According to r2SCAN, Pt2Cu2P [Ccc2, orthorhombic] has a lightness in the CIE L*a*b* color space of 74, a CIE a* of -1, a CIE b* of 0.00 and a chroma in the CIE L*a*b* colour space of 1.

At the r2SCAN level, RhAu2Sn4 [C2/m, monoclinic] shows a lightness in the CIE L*a*b* color space of 83, a CIE a* of 0.00, a CIE b* of -1 and a chroma in the CIE L*a*b* colour space of 1.

At the r2SCAN level, Sc5Ru4Al [P4/mmm] shows a lightness in the CIE L*a*b* color space of 72, a CIE a* of -4, a CIE b* of 2 and a chroma in the CIE L*a*b* colour space of 4.

At the r2SCAN level, TiRuAs [P-62m] shows a lightness in the CIE L*a*b* color space of 79, a CIE a* of -2, a CIE b* of 3 and a chroma in the CIE L*a*b* colour space of 4.